DFT results

AlN(0001) at θ(F) = 0.75 ML with respect to top-layer Al, ligand transfer F* + BCl3 → Cl* + BFCl2, which hands Cl to a top Al atom (originally bonded to 3 N and 3 F), surface unit cell of 1.33 nm²; transition-state theory on r²SCAN+rVV10 (remark: this method missed its lab check on barriers; a higher saddle may lie on the way; the polar slab has an unscreened field; the products lie above the transition state); log10(k/s⁻¹) from the adsorbed state at 150 °C: 7.1; log10(k/s⁻¹) from the adsorbed state at 250 °C: 8.3; log10(k/s⁻¹) from the adsorbed state at 350 °C: 9.1
W/Au(111) (single adatom, 1.5% biaxial compression); transition-state theory on PBEsol with r²SCAN+rVV10's prefactor (remark: not checked against measurements; the adatom is metastable, as it's lower once it enters or rearranges the surface; only a scale, as the barrier is under 3 kT); single-path hopping rate in the most favorable direction at 25 °C: 2.1e+11 s⁻¹; single-path hopping rate in the most favorable direction at 100 °C: 3.2e+11 s⁻¹; single-path hopping rate in the most favorable direction at 250 °C: 5.2e+11 s⁻¹; single-path hopping rate in the most favorable direction at 400 °C: 6.7e+11 s⁻¹
zinc-blende ZnSe (space group F-43m, cubic), Cr_Zn, spin magnetic moments of 4 and 5 μB in charge states 0 and -1, respectively; HISS (remark: this method missed its lab check); (-/0) charge transition level above the VBM: 2.45 eV; (-/0) charge transition level below the CBM: 0.41 eV; vs experimental value: ZnSe (F-43m): defect level above the valence band 2.24 eV (for Cr, single acceptor (0/-), optical value), defect level above the valence band 2.26 eV (for Cr, acceptor (-/0), substitutional on cation site)
ZrN (zirconium(III) nitride) (space group Fm-3m, cubic), Br at a vacancy trap on the N sublattice, bromine with 6 Zr and 12 N in its coordination shell; RPBE on rescaled r²SCAN geometries (remark: not checked against measurements; the small cell strains the interstitial, raising its energy); ZPE-uncorrected E_bind(Br_i–vacancy) with attraction taken as positive: 5.53 eV; zero-point-corrected vacancy binding energy E_bind of interstitial Br (ZPE from r2SCAN, positive when binding is favorable): 5.53 eV